Relaxed structures from a DFT study of gaseous TiCl4(NCMe); name: (acetonitrile)tetrachlorotitanium

They can include metastable forms and fragments. An ion may have rearranged or come apart. Learned potentials proposed many of the starting structures.

The anion of TiCl4(NCMe) (2 C, 4 Cl, 3 H, 1 N and 1 Ti atoms, charge -1, doublet), relaxed in ωB97X-D3(BJ):
11
pbc="F F F"
Ti -0.148 2.385 -0.009
Cl -0.108 4.654 -0.014
Cl -1.344 1.513 1.726
Cl 2.027 1.705 0.124
Cl -1.121 1.506 -1.874
C 0.082 -1.474 0.005
C 0.184 -2.931 0.012
N 0.264 -4.078 0.018
H -0.41 -1.131 -0.905
H 1.073 -1.022 0.055
H -0.499 -1.129 0.862

The anion of TiCl3(NCMe) (2 C, 3 Cl, 3 H, 1 N and 1 Ti atoms, charge -1, singlet), relaxed in ωB97X-D3(BJ):
10
pbc="F F F"
Ti 0.262 1.102 1.106
Cl -1.044 -0.346 2.392
Cl -0.966 3.028 1.073
Cl 2.292 1.089 2.148
C -0.288 -1.23 -1.235
C 0.154 -0.012 -0.503
N 0.808 1.007 -0.781
H -1.371 -1.336 -1.144
H -0.003 -1.192 -2.291
H 0.156 -2.111 -0.765
